When Ca2HfNb3Ir4 in C222 is calculated with vdW-DF-cx (remark: doubtful: it includes the strain energy of another functional's geometry), the formation energy per atom is -0.47 eV/atom. When BiO2SbSr2Te3 in Cm, monoclinic is calculated with HSE06, the formation energy per atom is -1.44 eV/atom. We ran LAK on CoPd2 in C2/m, monoclinic (spins ferromagnetic) (remark: doubtful: it includes the strain energy of another functional's geometry) and found that its formation energy per atom is 0.01 eV/atom. We ran PBEsol on CuS2Sc in P-4m2, tetragonal and found that its formation energy per atom is -1.17 eV/atom. When BaBrS in Immm, orthorhombic is calculated with PBEsol, the formation energy per atom is -1.91 eV/atom. When Ca6SSe4Te in C2/m, monoclinic is calculated with optPBE-vdW (remark: doubtful: it includes the strain energy of another functional's geometry), the formation energy per atom is -2.09 eV/atom. When Pt4CoNi5 in P4/mmm is calculated with PBEsol, the formation energy per atom is -0.05 eV/atom. We ran AM05 on Hg3Zn2Se5 in Cm and found that its formation energy per atom is -0.41 eV/atom.